Calculated properties

Ag2HgSnSe2S2 (C2) by r²SCAN+rVV10 -> mass density 6.06 g/cm3, E_compound − E_competing phases 25 meV per atom, cohesive energy per atom 3.02 eV/atom
NaPF6 (Fm-3m) by r²SCAN+rVV10 -> mass density 2.44 g/cm3, E_compound − E_competing phases 19 meV per atom, cohesive energy per atom 4.22 eV/atom; vs lab value: density = 2.369 g/cm³ (298 K)
BeCdGe2As4 (I-4) by r²SCAN+rVV10 -> mass density 5.30 g/cm3, E_compound − E_competing phases 38 meV per atom, cohesive energy per atom 3.35 eV/atom
CrTiO4 (P21/c) by DFT-r2SCAN -> mass density 4.58 g/cm3, E_compound − E_competing phases 52 meV per atom, cohesive energy per atom 5.95 eV/atom
Cu12SnVAs2S16 (I-42m) by DFT-r2SCAN -> mass density 4.53 g/cm3, E_compound − E_competing phases 44 meV per atom, cohesive energy per atom 3.76 eV/atom, DOS at the Fermi level 0.36 per eV per atom
Cs2TeSe4 (C2/m) by r²SCAN+rVV10 -> mass density 4.79 g/cm3, E_compound − E_competing phases -15 meV per atom, cohesive energy per atom 2.90 eV/atom
KCuHfS3 (Cmcm) by DFT-r2SCAN -> mass density 4.90 g/cm3, E_compound − E_competing phases -74 meV per atom, cohesive energy per atom 4.81 eV/atom
Sr3Si4P6 (P-1), spin-paired calculation by DFT-r2SCAN -> mass density 3.16 g/cm3, cohesive energy per atom 4.19 eV/atom
Sc2CoIn (P4/mmm) by DFT-r2SCAN -> mass density 5.73 g/cm3, E_compound − E_competing phases -9 meV per atom, cohesive energy per atom 4.26 eV/atom, DOS at the Fermi level 0.44 per eV per atom
EuZnGe (P63/mmc) by DFT-r2SCAN -> mass density 7.06 g/cm3, E_compound − E_competing phases -66 meV per atom, cohesive energy per atom 3.18 eV/atom, DOS at the Fermi level 0.52 per eV per atom
BaRu2O6 (P-31m) by DFT-r2SCAN -> mass density 5.38 g/cm3, E_compound − E_competing phases -34 meV per atom, cohesive energy per atom 5.19 eV/atom
CrB-type PrNi by DFT-r2SCAN -> mass density 7.48 g/cm3, E_compound − E_competing phases -13 meV per atom, DOS at the Fermi level 0.77 per eV per atom
CrF5 (Pbcm) by r²SCAN+U+rVV10 -> mass density 3.16 g/cm3, E_compound − E_competing phases -29 meV per atom
MnPd6Bi (P4/mmm) by DFT-r2SCAN -> mass density 11.68 g/cm3, E_compound − E_competing phases 2 meV per atom, cohesive energy per atom 4.07 eV/atom, DOS at the Fermi level 0.56 per eV per atom
ScVO3 (Pnma) by r²SCAN+U+rVV10 -> mass density 4.66 g/cm3, E_compound − E_competing phases 27 meV per atom
Ti2NiRh5 (Pbam) by DFT-r2SCAN -> mass density 10.25 g/cm3, E_compound − E_competing phases 3 meV per atom, cohesive energy per atom 5.79 eV/atom, DOS at the Fermi level 0.69 per eV per atom
Cd2Ge2Sb3N (C2) by DFT-r2SCAN -> mass density 6.04 g/cm3, E_compound − E_competing phases 187 meV per atom, cohesive energy per atom 2.69 eV/atom, DOS at the Fermi level 0.01 per eV per atom
Ba5Nb4O15 (P-3m1) by DFT-r2SCAN -> mass density 6.24 g/cm3, E_compound − E_competing phases -42 meV per atom, cohesive energy per atom 6.48 eV/atom
stannite-type Cu2MgSnS4 by DFT-r2SCAN -> mass density 4.01 g/cm3, E_compound − E_competing phases 19 meV per atom, cohesive energy per atom 3.80 eV/atom
Fe7O8 (P-1) by r²SCAN+U -> mass density 5.44 g/cm3, E_compound − E_competing phases 69 meV per atom
Y2W2O7 (C2/m) by r²SCAN+U+rVV10 -> mass density 8.05 g/cm3, E_compound − E_competing phases 44 meV per atom
triclinic NiV2O6 by r²SCAN+U -> mass density 4.36 g/cm3, E_compound − E_competing phases -1 meV per atom
TaAs (I41md) by DFT-r2SCAN -> mass density 12.25 g/cm3, E_compound − E_competing phases -54 meV per atom, cohesive energy per atom 6.05 eV/atom, DOS at the Fermi level 0.05 per eV per atom
ScCoGe3 (Cmmm) by DFT-r2SCAN -> mass density 6.38 g/cm3, E_compound − E_competing phases 39 meV per atom, cohesive energy per atom 4.46 eV/atom, DOS at the Fermi level 0.50 per eV per atom
MnRu2Al3 (P4/mmm) by DFT-r2SCAN -> mass density 6.85 g/cm3, E_compound − E_competing phases 13 meV per atom, cohesive energy per atom 5.08 eV/atom, DOS at the Fermi level 0.26 per eV per atom
Ti3Zn2Al2 (I4/mmm) by DFT-r2SCAN -> mass density 5.00 g/cm3, E_compound − E_competing phases 23 meV per atom, cohesive energy per atom 3.81 eV/atom, DOS at the Fermi level 0.42 per eV per atom
Sr3(AsO4)2 (R-3m) by r²SCAN+rVV10 -> mass density 5.04 g/cm3, E_compound − E_competing phases -174 meV per atom, cohesive energy per atom 5.26 eV/atom
SbAsTeSe2 (R3m) by r²SCAN+rVV10 -> mass density 5.99 g/cm3, E_compound − E_competing phases 51 meV per atom, cohesive energy per atom 2.87 eV/atom
Fe9O10 (P-1) by r²SCAN+U -> mass density 5.55 g/cm3, E_compound − E_competing phases 41 meV per atom
Zn3BeSe4 (I-42m) by r²SCAN+rVV10 -> mass density 5.16 g/cm3, E_compound − E_competing phases 9 meV per atom, cohesive energy per atom 3.32 eV/atom
KGe2N3 (Cmc21) by r²SCAN+rVV10 -> mass density 4.81 g/cm3, E_compound − E_competing phases -87 meV per atom, cohesive energy per atom 4.22 eV/atom
Li2BaSe2 (I4/mmm) by DFT-r2SCAN -> mass density 4.44 g/cm3, E_compound − E_competing phases 31 meV per atom, cohesive energy per atom 3.83 eV/atom